Calculated properties

GGA-PBEsol run on SnPbZrTiO₆ (R3m, No. 160) (remark: doubtful: the cell and its end members may not have kept one structure) finished: energy of mixing ΔE_mix (reference states: Pb₂ZrTiO₆ and Sn₂ZrTiO₆, both in space group R3m) = 4.230 meV atom⁻¹